Computed values

Within ωB97X-D3(BJ), the transition state of the gas-phase oxidative addition Rh(hfac)(CO)2 + SiH2Cl2 → RhH(SiHCl2)(hfac)(CO)2 (singlet path; hfac: hexafluoroacetylacetonate) is found to have a breaking silicon–hydrogen bond distance of 1.58 Å, a Mayer bond order of the scissile silicon–hydrogen bond of 0.62, a r(Rh–Si) for the bond being formed of 2.54 Å, a Mayer's bond order for the nascent rhodium-silicon bond of 0.50, a r(Rh–H) for the bond being formed of 1.82 Å and a Mayer's bond order for the nascent rhodium-hydrogen bond of 0.36.

interstitial oxygen close to the interface of a-HfO2 on 1L WS2 (0.1 Å into the monolayer WS2 from interface 1, bonded to 1 S at charge 0, bonded to 1 H + 1 Hf at charge -2, Fermi level at the VBM of monolayer WS2, against O2 molecules) was studied in HSE06+D3(BJ) (remark: one site in one model; the defect moves or rebonds away from this site; not checked against measurements), where its formation energy, charge state -2 equals 1.43 eV.

A Ga atom (neighbours O at 1.82, 1.87, 2.04 and 2.12 Å; H at 1.69 Å; nearest metal Zn at 2.72 Å; 1.67 Å from the defect) at an O vacancy holding one H (charge +1; as H on metal; the missing O was bonded to 2 In and 1 Ga; nearest metals Ga at 1.7 Å, In at 2.2 Å, In at 2.3 Å, Ga at 3.0 Å and Zn at 3.1 Å) in amorphous InGaZnO4 with a low mass density of 4.75 g cm⁻³ was studied in HSE06 ΔSCF on r2SCAN geometries (remark: not checked against measurements; a learned potential made the glass; without the cell's charged background, about 0.2 eV higher per unit of positive charge), where its ΔE_B(Ga 2p) with respect to the pristine-film Ga average equals -0.14 eV.

Within rev-vdW-DF2//r2SCAN+rVV10, MoCl5 adsorption on hydroxylated hexagonal La2O3(0001), OH coverage 10.0 nm⁻² (coverage 0.83 per nm², intact) (remark: not checked against measurements; one of several forms of this termination; the surface is metastable, as it has a lower form; a bond of the surface opens) is found to have a ΔE_ads (negative means binding) of -3.99 eV.

Ga on As's site near the interface of pseudomorphic In0.5Ga0.5As on InP(001) (6.7 Å into the In0.5Ga0.5As from interface 1, at a site bonded to 2 Ga + 2 In) was studied in HSE06 (remark: one site in one model; this method missed its lab check), where its spacing of the (q/q−1) and (q+1/q) charge transition levels, U_eff = ε(q/q−1) − ε(q+1/q), at q = -1 equals 0.30 eV.

Zr at the coincidence-site interface formed by Cu(111) and wurtzite-type AlN(0001) with Al termination (one solute atom per 0.72 nm², matched at 13:9 surface cells, rotated by 13.9°, AlN strained by -2.2% and -2.2%) was studied in r2SCAN (remark: not checked against measurements; an idealized interface, with no sites tried inside the AlN; the conductor would break within itself first), where its solute free-surface segregation energy, Cu fracture surface vs bulk Cu substitutional site (negative if favourable) equals -0.37 eV.

The point defect Cr_Zn in MgZn3Se4 (magnesium zinc selenide) in P-43m (an ordered alloy) was studied in HSE06, where its d_NN(Cr–Se) at q = +1 equals 2.43 Å, its Cr off-site displacement, q = +1 equals 0.08 Å, its d_NN(Cr–Se) at q = 0 equals 2.52 Å, its Cr off-site displacement, q = 0 equals 0.00 Å, its d_NN(Cr–Se) at q = -1 equals 2.57 Å and its Cr off-site displacement, q = -1 equals 0.02 Å.

Within HSE06, Mg_Zr–Nb_Zr in m-zirconium oxide (in its lowest form at each charge) (remark: the pair may not be bound; the supercell may bias an open shell's anisotropy; not checked against measurements) is found to have a shift of the defect formation energy on -1.5% hydrostatic volume change, q = -3, Fermi level pinned at the valence band maximum of 75 meV, a shift of the defect formation energy on +1.5% hydrostatic volume change, q = -3, Fermi level pinned at the valence band maximum of -24 meV, a ΔE_form (-2% biaxial strain, (001) plane, q = -3, E_F at VBM) of 328 meV, a ΔE_form (+2% biaxial strain, (001) plane, q = -3, E_F at VBM) of -229 meV, a change in defect formation energy at -1% strain under uniaxial stress along [100], charge state -3, Fermi level at the VBM of 125 meV and a change in defect formation energy at +1% strain under uniaxial stress along [100], charge state -3, Fermi level at the VBM of -120 meV.

Within harmonic transition-state theory on r2SCAN+rVV10//rev-vdW-DF2, SiHOC(CF3)(CHC(CF3)(O))* → SiOC(CF3)(CHC(CF3)(O))* + H* on Cu(111) (remark: the same calculation in rev-vdW-DF2 missed its lab check on barriers; a lower path, on which other bonds change too, may exist) is found to have a lg(k_fwd/s⁻¹) at 200 °C of 6.5, a lg(k_fwd/s⁻¹) at 300 °C of 7.7, a lg(k_fwd/s⁻¹) at 400 °C of 8.6 and a base-10 logarithm of the per-site reverse rate constant in s⁻¹ at 300 °C and unit coverages of 9.4.

The point defect Se_O in rhombohedral yttrium oxide fluoride in R-3m was studied in r2SCAN, where its unpaired-spin count for q = +6 equals 0.0, its unpaired-spin count for q = +4 equals 0.0, its unpaired-spin count for q = +2 equals 0.0, its unpaired-spin count for q = 0 equals 0.0, its unpaired-spin count for q = -1 equals 1 and its unpaired-spin count for q = -2 equals 0.0.

Within r2SCAN, an additional C atom in a-TaC (mean over cells) (remark: not checked against measurements; the glass itself settled at a site, which makes this unsure; a cell of the glass isn't fully settled; the settled glass's own saddles weren't calculated, which makes the barrier unsure; a most stable site has a host atom moved to another place, and a lower one may have been missed; the chain of hops may not join up in DFT; exchange with the host's own atoms wasn't searched, and may be easier; a learned potential made the glass) is found to have a quantum zero-point correction to the diffusion activation energy of 0.00 eV.

Within CCSD(T)//ωB97X-D3(BJ), the gas-phase dissociative electron attachment e⁻ + BH(tBu)2 → B(tBu)2⁻ + H (remark: not checked against measurements; a ground state's spin is unsure) is found to have a reaction threshold energy from thermochemistry at 0 K of 4.20 eV.

the reaction SiHCl3* → SiHCl2* + Cl* on Ru/Si-terminated CsCl-type RuSi(110) precovered with 12.3 O per nm² (0.97 nm² cell) was studied in harmonic transition-state theory on RPBE//rev-vdW-DF2 (remark: the surface itself rearranges; the layer rearranges into a lower form than its reference; the layer has a lower arrangement that the search missed; the barrier may be too high, as the path starts above the reactants' lowest state; counts from the reactant's rearranged layer; the top may be too high, as its layer is in a higher form than the reactant's; the search may have missed a lower arrangement of the layer; may include a further rebuilding of the surface; the reactant is unbound in this method, so this means little), where its lg(k_fwd/s⁻¹) at 200 °C equals -27.5, its lg(k_fwd/s⁻¹) at 300 °C equals -20.6 and its lg(k_fwd/s⁻¹) at 400 °C equals -15.8.

The point defect Cr_Ga in gallium(III) phosphide (GaP) (charge -2, spin 5/2, about Td symmetry, nucleus: Ga with 4 P at 2.35 to 2.36 Å, 7.72 Å from the atom with the most spin, mean of 12 alike) was studied in HSE06, where its Voronoi spin population of the atom equals 0.003 electrons and its p contribution to the site's PAW-sphere spin magnetisation equals 0.001 electrons.

The reaction Ca(HCOO)* + F* + HCOOH(g) → Ca(HCOO)2* + HF(g) at a top Ca atom (originally bonded to 7 F) on CaF2(111) (1.52 nm² cell) was studied in RPBE//r2SCAN+rVV10 (remark: not checked against measurements), where its ΔE of ligand uptake equals 0.48 eV.

Within r2SCAN, an O atom (bonded to 1 In and 2 Ga at 1.86 to 2.13 Å) in amorphous In-Ga oxide (In:Ga = 1:2) (defect-free, quenched sample 3) (remark: such values missed their lab check; a learned potential made the glass) is found to have a ¹⁷O QCC (C_Q) of 2.17 MHz and a η (EFG) of 0.84.

AlH(CH3)2Cl(ads) → AlH(CH3)2(ads) + Cl(ads) on Al-terminated Ni2Al3(10-11) was studied in RPBE//rev-vdW-DF2 (remark: this method puts whole depositions too far uphill), where its reaction energy with each species adsorbed separately equals -0.24 eV.

Within r2SCAN, Ga on Hf's site next to La on Zr's site in HfZrO4 in Pc (polar orthorhombic phase, Hf and Zr in alternate (001) planes, charge -2) is found to have a Bader partial charge q on one oxygen atom lying 1.0 Å from the defect center of -1.31 e, a Bader partial charge q on one oxygen atom lying 2.1 Å from the defect center of -1.31 e, a Bader partial charge q on one oxygen atom lying 2.2 Å from the defect center of -1.32 e, a Bader partial charge q on one oxygen atom lying 2.6 Å from the defect center of -1.34 e, a Bader partial charge q on one oxygen atom lying 2.9 Å from the defect center of -1.29 e and a Bader partial charge q on one oxygen atom lying 3.0 Å from the defect center of -1.34 e.

the first intermediate in the aqueous cleavage of the Si-O bond of Si(CH3)(OH)2-OSiH3 (a cluster model of a low-k organosilicate) by HF (2 further explicit waters, etchant at 1 mol/L, associative path; at this point: adduct) was studied in ωB97M-V/SMD//B3LYP-D4, where its Wiberg bond order between the central Si and the leaving O equals 0.51, its charge of the central Si in Knizia's intrinsic atomic orbital scheme equals 1.82 e, its IAO atomic charge on the departing O atom equals -1.02 e and its new-bond Si–F Wiberg index equals 0.46.

Within LDA, the P21/c monoclinic phase of HfO2 with La dopants at 6.25% of cation sites and charge-neutralizing O vacancies at 1.56% of sites (clamped to the polar phase's (111) plane at -3% biaxial strain, in its own lowest orientation, one quasi-random Hf30La2O63 cell) (remark: not checked against measurements) is found to have a relative energy (polar Pca2_1 film = 0) of 23.5 meV per formula unit.

Within r2SCAN, Al0.67Sc0.33N:Si,C (layered hexagonal, planarity enforced, Si = 4.17% of cations, C = 4.17% of anions) (stress-free, one quasi-random Al30Sc16Si2C2N46 cell) (remark: not checked against measurements) is found to have a relative energy with respect to the wurtzite phase of 122.3 meV per formula unit.

GaMe3 adsorbed on bare ZrN(100) (coverage 0.73 per nm², intact) was studied in r2SCAN+rVV10, where its energy cost of deforming the surface to its adsorbed geometry equals 0.11 eV, its E(adsorbate in adsorbed geometry) − E(relaxed free adsorbate) equals 0.74 eV, its E_int between the deformed adsorbate and surface equals -2.82 eV and its non-local dispersion part of the adsorption energy equals -0.52 eV.

A C atom (in C8H24N4Ta; bonded to 3 H and N; one of 8 alike) of reacted Ta(NMe2)5 (split into C8H24N4Ta (on Ni and Si) and C2H6N (on Ni and Si)) on pristine NiSi(010) in the Pnma setting with b as the smallest lattice parameter (coverage 0.44 per nm²) was studied in r2SCAN ΔSCF on r2SCAN+rVV10 geometries (remark: its lab check passed, but had no case like this; the thin slab distorts; the surface is metastable, as it has a lower form; other products may be lower; a charge-transfer final state, so the main line may lie higher), where its BE(C 1s) relative to the Fermi edge with single-line experimental calibration equals 286.39 eV.

Within r2SCAN on r2SCAN+rVV10 geometries, a surface Al atom (bonded to 9 Al, and to Si of the adsorbate; 0.2 Å above the adsorbate-free surface's top heavy atom) beside intact adsorbed SiHCl3 on clean Al(111) (coverage 0.91 per nm²) (remark: partly dissociated, with a bond stretched by over 18%; at best metastable, as a reacted form is lower) is found to have an atoms-in-molecules (AIM) charge on Al in the ground state of 0.53 e and a q_Bader(Al) with the core hole (hole charge included) of -1.00 e.

the elementary step Al(CH3)2F* + * → Al(CH3)F* + CH3* on Rh(211) was studied in harmonic transition-state theory on r2SCAN+rVV10//rev-vdW-DF2 (remark: the same calculation in rev-vdW-DF2 missed its lab check on barriers; the slab's lower magnetic state isn't used), where its lg(k_fwd/s⁻¹) at 200 °C equals 12.2, its lg(k_fwd/s⁻¹) at 300 °C equals 12.2, its lg(k_fwd/s⁻¹) at 400 °C equals 12.2, its base-10 logarithm of the per-site reverse rate constant in s⁻¹ at 300 °C and unit coverages equals 9.1 and its log10 of the fraction of gas-phase collisions with the surface that lead to reaction at 300 °C equals 0.0.

Within r2SCAN, As_Si at the coincidence-site-lattice interface between Si-terminated NiSi2(111) and O-terminated α-quartz SiO2(0001) (substituting on the most compressed Si site, one solute atom per 0.88 nm², matched at 7:4 surface cells, rotated by 19.1°, SiO2 strained by 2.4% and 2.4%) (remark: not checked against measurements; an idealized interface, with no sites tried inside the SiO2; the partner has distorted) is found to have an E_seg vs. substitutional solute in bulk NiSi2 (E_seg < 0: segregation favored) of 2.17 eV.

Within harmonic transition-state theory on rev-vdW-DF2, the reaction MoCp2* + H* → Mo(Cp)* + CpH* on Mo(111) (remark: this method missed its lab check on barriers; an adsorbate's ring lies on the surface, and has nearly left its metal; the saddle is only one stage's, and another may be higher; DFT didn't follow the whole path) is found to have a log10 of the site-normalized forward rate constant in s⁻¹ at unit coverages, 200 °C of -1.8, a log10 of the site-normalized forward rate constant in s⁻¹ at unit coverages, 300 °C of 0.8 and a log10 of the site-normalized forward rate constant in s⁻¹ at unit coverages, 400 °C of 2.6.

A Sn atom (bonded to 4 N) of intact adsorbed Sn(NMe2)4 on F–Si(100)(2×1) with one Si–F bond per dimer atom (coverage 0.85 per nm²) was studied in r2SCAN ΔSCF on r2SCAN+rVV10 geometries (remark: its lab check passed, but had no case like this; its calibration, in a metal, may not carry over; at best metastable, as a reacted form is lower; less sure, as electrons probably drifted into a level that the hole pulls down), where its Sn 3d5/2 core-level binding energy (CLBE, from the surface's pre-adsorption vacuum level, aligned to one measured peak) equals 492.84 eV.

Within transition-state theory on HSE06//r2SCAN+rVV10 with r2SCAN+rVV10's prefactor, a single Rh adatom on monolayer 1T-HfS2 (remark: the same calculation in r2SCAN+rVV10 missed its lab check on barriers) is found to have a single-path hopping rate in the most favourable direction at 25 °C of 0.0093 s⁻¹, a single-path hopping rate in the most favourable direction at 100 °C of 7.9 s⁻¹, a single-path hopping rate in the most favourable direction at 250 °C of 17000 s⁻¹ and a single-path hopping rate in the most favourable direction at 400 °C of 1.2e+06 s⁻¹.

Within ωB97M-V/SMD//B3LYP-D4, H3PO4-promoted Si–O bond cleavage by water in the titanium silicate cluster SiF3-OTi(OH)3 in aqueous solution (3 further explicit waters, etchant at 1 mol/L, associative path) (remark: this method missed its lab check; the change with temperature is unreliable; the metal has fewer neighbors than in many solids, so may react far more easily than its film; the metal may hold too few waters; forms with a further bridge, which can be much lower, were left out) is found to have an overall free-energy barrier ΔG‡ (80 °C, largest climb from the reactants or any earlier minimum, even an off-pathway one) of 55.6 kJ/mol, a log10 of the pseudo-first-order Eyring rate constant per bond in s⁻¹ at 80 °C and 1 mol/L etchant of 4.6, an overall free-energy barrier ΔG‡ (160 °C, largest climb from the reactants or any earlier minimum, even an off-pathway one) of 67.7 kJ/mol and a log10 of the pseudo-first-order Eyring rate constant per bond in s⁻¹ at 160 °C and 1 mol/L etchant of 4.8.

A Ga atom (neighbours O at 1.90, 1.91, 1.93 and 1.94 Å; H at 1.71 Å; nearest metal Ga at 2.84 Å; 1.71 Å from the defect) at an O vacancy with one H 2.9 Å away (charge -1; as H on metal; the missing O was bonded to 4 Ga; the metals nearest to the vacant site are Ga at 1.4 Å, Ga at 1.5 Å, Ga at 2.4 Å, Ga at 3.5 Å and Ga at 3.8 Å) in amorphous indium gallium oxide with an atomic In:Ga ratio of 1:5 was studied in HSE06 on r2SCAN geometries (remark: such values missed their lab check; a learned potential made the glass; metals trap two of the electrons, and in HSE06 such forms are almost never as stable as charge +1; the sign means little, as η is near 1), where its gallium-71 quadrupolar coupling C_Q equals -17.6 MHz and its η (EFG) equals 0.87.

Within r2SCAN+rVV10//rev-vdW-DF2, the reaction SiH3Cl* → SiH3* + Cl* on Ni-terminated δ-Ni2Si(100) (axes b < a < c) precovered with 13.4 Si per nm² (1.05 nm² cell) (remark: not checked against measurements; the surface itself rearranges) is found to have a reaction energy with each species adsorbed separately of -1.87 eV.